Computed values

Crystal & System & Functional & Remark & Result \\
\hline
missing oxygen atom in amorphous In-Ga-Zn oxide with In, Ga and Zn in the atomic ratio 1:4:1 & average over 7 sites, each O site surrounded by 2 Ga + 1 Zn & HSE06 & a learned potential made the glass; not checked against measurements & Ea,min (single vacancy hop, q = +2) 0.82 eV \\
Cl_i in a-InGaZnO4 (quench rate 3 K/ps) & avg. over sites & HSE06 & a learned potential made the glass; not checked against measurements; a lower hop is often missed; one hop doesn't show how mobile it is & minimum migration barrier for a single Cl hop in the -1 charge state 1.15 eV \\
O vacancy holding two H in amorphous In-Ga oxide (In:Ga = 1:2) & avg. over sites & HSE06 (relaxed in HSE06) & a learned potential made the glass; not checked against measurements; only 4 of 8 sites gave a value; a larger cell would probably lower r2SCAN's barrier at some sites & minimum elementary-step reaction barrier from two metal-coordinated H to one metal-coordinated H plus a hydroxyl (defect charge 0) 1.01 eV; lowest energy barrier for two metal-bonded hydrogen atoms to combine into H2 in a single hop (charge state 0) 1.65 eV \\
V_O+2H complex in a-InGaZnO (In:Ga:Zn = 3:1:2) & avg. over sites & HISS & a learned potential made the glass; not checked against measurements & lowest single-jump barrier, M–H → M′–H, charge 0 0.60 eV \\
interstitial H in non-crystalline In-Ge oxide of metal ratio In:Ge = 5:1 & avg. over sites & HISS & a learned potential made the glass; not checked against measurements & Ea,min (single proton hop to another O, q = +1) 0.79 eV \\
fluorine incorporated in place of oxygen in an amorphous oxide of In, Ga and Zn in the atomic ratio 10:1:1 & avg. over sites & HSE06 & a learned potential made the glass; not checked against measurements; a lower hop is often missed; one hop doesn't show how mobile it is; the sites that gave a value needn't be typical & minimum migration barrier for a single F hop in the +1 charge state 1.74 eV \\
H_i in a-In-Ga-Sn-O (In:Ga:Sn = 4:1:1) & avg. over sites & HISS & a learned potential made the glass; not checked against measurements; in r2SCAN it would probably ionise first at most sites & lowest single-jump barrier, M–H → M′–H, charge -1 0.96 eV \\
Cl on O's site in amorphous In-Ga-Zn oxide (In:Ga:Zn = 5:1:6) & mean over sites & DD-PBE0 & a learned potential made the glass; not checked against measurements; a lower hop is often missed; one hop doesn't show how mobile it is; the sites that gave a value needn't be typical & minimum migration barrier for a single Cl hop in the +1 charge state 1.53 eV \\
interstitial H in non-crystalline In-Sn oxide of metal ratio In:Sn = 9:1 & avg. over sites & r2SCAN & a learned potential made the glass; not checked against measurements & Ea,min (single proton hop to another O, q = +1) 0.57 eV \\
an interstitial O2 molecule in amorphous Ga2O3 & mean over sites beside voids & DD-PBE0 & a learned potential made the glass; not checked against measurements; only 4 of 8 sites gave a value; it may sooner change its charge at most sites; a lower hop is often missed; one hop doesn't show how mobile it is; the sites that gave a value needn't be typical & lowest single-hop diffusion barrier for O2 (q = 0) 2.85 eV \\
Cl-doped amorphous In-Zn-O (one Cl_O, In:Zn = 1:1) & avg. over sites & DD-PBE0 & a learned potential made the glass; not checked against measurements; a lower hop is often missed; one hop doesn't show how mobile it is & minimum migration barrier for a single Cl hop in the +1 charge state 2.10 eV \\
oxygen vacancy in amorphous indium–tungsten oxide (In:W atomic ratio 14:1) & avg. over sites & DD-PBE0 & a learned potential made the glass; not checked against measurements; only 9 of 24 sites gave a value; in r2SCAN it would probably ionise first at most sites; a larger cell would probably lower r2SCAN's barrier at most sites & Ea,min (single vacancy hop, q = 0) 1.74 eV \\
fluorine incorporated in place of oxygen in an amorphous oxide of In, Ga and Zn in the atomic ratio 2:2:1 & avg. over sites & HSE06 & a learned potential made the glass; not checked against measurements; a lower hop is often missed; one hop doesn't show how mobile it is & minimum migration barrier for a single F hop in the +1 charge state 1.66 eV \\
amorphous In2O3 containing one interstitial N2 molecule & sites beside voids, averaged & DD-PBE0 & a learned potential made the glass; not checked against measurements; a lower hop is often missed; one hop doesn't show how mobile it is; the sites that gave a value needn't be typical & lowest single-hop diffusion barrier for N2 (q = 0) 1.49 eV \\
O vacancy holding one H in amorphous In-Ta oxide (In:Ta = 5:1) & avg. over sites & HISS & a learned potential made the glass; not checked against measurements; in r2SCAN it would probably ionise first at some sites & lowest single-jump barrier, M–H → M′–H, charge +1 1.26 eV; min. single-hop energy barrier for hydroxyl formation from H bound to metal, charge state +1 1.38 eV \\
fluorine incorporated in place of oxygen in an amorphous oxide of In, Ga and Zn in the atomic ratio 4:1:1 & avg. over sites & HSE06 (relaxed in HSE06) & a learned potential made the glass; not checked against measurements; a lower hop is often missed; one hop doesn't show how mobile it is & minimum migration barrier for a single F hop in the +1 charge state 1.62 eV \\
O_i in a-In-Ga-Zn-O (In:Ga:Zn = 3:2:1) & avg. over sites & DD-PBE0 & a learned potential made the glass; not checked against measurements; it may sooner change its charge at some sites; a lower hop is often missed & lowest single-hop barrier (charge -2, the spare oxide ion moves on) 0.79 eV \\
interstitial H in non-crystalline In-Nb oxide of metal ratio In:Nb = 5:1 & avg. over sites & HISS & a learned potential made the glass; not checked against measurements; only 4 of 12 sites gave a value; in r2SCAN it would probably ionise first at some sites & min. single-hop energy barrier for hydroxyl formation from H bound to metal, charge state -1 1.09 eV \\
interstitial H in non-crystalline In-Sn oxide of metal ratio In:Sn = 5:1 & avg. over sites & HSE06 (relaxed in HSE06) & a learned potential made the glass; not checked against measurements; in r2SCAN it would probably ionise first at most sites; a larger cell would probably lower r2SCAN's barrier at some sites & lowest single-jump barrier, M–H → M′–H, charge -1 0.82 eV \\
interstitial H in amorphous In-Al oxide (In:Al = 2:1) & mean over sites & r2SCAN & a learned potential made the glass; not checked against measurements & Ea,min (single proton hop to another O, q = +1) 0.70 eV \\
an interstitial O2 molecule in amorphous Ga-Zn oxide (Ga:Zn = 5:1) & mean over sites beside voids & r2SCAN & a learned potential made the glass; not checked against measurements; it may sooner change its charge at most sites; a lower hop is often missed; one hop doesn't show how mobile it is & lowest single-hop diffusion barrier for O2 (q = 0) 1.71 eV \\
oxygen vacancy in amorphous indium–gallium oxide (In:Ga atomic ratio 3:1) & average over 5 sites, each O site surrounded by 2 In + 1 Ga & HSE06 & a learned potential made the glass; not checked against measurements & Ea,min (single vacancy hop, q = +2) 0.66 eV \\
oxygen vacancy in amorphous indium–scandium oxide (In:Sc atomic ratio 5:1) & avg. over sites & r2SCAN & a learned potential made the glass; not checked against measurements & Ea,min (single vacancy hop, q = +2) 0.60 eV \\
interstitial H in amorphous Ga-Zn oxide (Ga:Zn = 2:1) & mean over 3 sites with 2 Ga around the site & HSE06 & a learned potential made the glass; not checked against measurements & min. single-hop energy barrier for hydroxyl formation from H bound to metal, charge state -1 1.12 eV \\